Computed values

Q: What does PBE give for a (111)-oriented surface of L12 MnNi3 (8.1 Å thin film) (remark: doubtful: it includes the strain energy of another functional's geometry)?
A: The surface formation energy is 1.99 J/m^2.